Simulation summary

When gaseous (SiF3)2O⁺ (doublet, cation of: hexafluorodisiloxane) is calculated with ωB97X-D3(BJ), the Hirshfeld spin population on each Si atom is 0.03 and the Hirshfeld spin population on the O atom is 0.85.